## 4H-SiC (P63mc), interstitial H next to interstitial O, 4H polytype, charge -1, Cs symmetry, local vibrational mode: the 4th highest of 4, an asymmetric C-O-Si stretch
DFT (r2SCAN) results
remark: the structure may be metastable in r2SCAN
proportion of the vibrational mode's kinetic energy localised on the oxygen of the defect: 0.61
fraction of the mode's kinetic energy on a C atom 1.41 Å from the defect's O atom: 0.33
fraction of the mode's kinetic energy on a Si atom 1.51 Å from the defect's H atom: 0.04
angle between the c axis and the displacement of the defect O atom: 64 deg